NbSb3O8 (Pc)
functional: r²SCAN
valence-band separation E_v1 − E_v2: 0.00 eV